Simulation summary

When Al4PAs3 (R3m) is calculated with r2SCAN, the reciprocal of the direction-averaged inverse hole effective mass is 0.288 mₑ.
We ran PBEsol on alpha-LiFeO2-type LiInO2 (under 5 GPa) and found that its reciprocal of the direction-averaged inverse hole effective mass is 0.914 mₑ.
We ran PBE on NaI (Fm-3m) (+1% biaxial strain in the (111) plane) and found that its reciprocal of the direction-averaged inverse hole effective mass is 0.838 mₑ, its E(ε) − E(0) is 0.579 meV atom⁻¹ and its mean in-plane stress (negative in compression) is 0.258 GPa.
When Pb2SnI6 (P3m1) ((0001) plane strained biaxially by +4.5%) is calculated with rev-vdW-DF2, the reciprocal of the direction-averaged inverse hole effective mass is 1.458 mₑ.
We ran PBEsol+SOC on Li3VTe3S (R3m) and found that its reciprocal of the direction-averaged inverse hole effective mass is 0.795 mₑ.
We ran GFN1-xTB (tight binding) on ZrSi5N8 (I-4) (remark: doubtful) and found that its reciprocal of the direction-averaged inverse hole effective mass is 3.223 mₑ.
We ran rev-vdW-DF2 on InCl (I4/mmm) and found that its reciprocal of the direction-averaged inverse hole effective mass is 0.621 mₑ.
We ran PBEsol on Mg7ZnSe6Te2 (Amm2) (remark: doubtful) and found that its reciprocal of the direction-averaged inverse hole effective mass is 0.678 mₑ.